According to G0W0 with the Wannier-Mott model (from r²SCAN), rhombohedral C₄H₂BN (No. 160) (remark: estimated for the indirect exciton, with the direct one at 5.19 eV, and with the binding by the Wannier-Mott model) has a calculated optical gap by G0W0 and the Bethe-Salpeter equation of 4.63 eV.